{"compound": "In₂AlN₃", "space_group": "No. 8", "system": "neutral interstitial copper atom (Cuᵢ), 36-atom cell, from the pure elements", "method": "r2SCAN", "formation energy E_f [eV]": 3.87}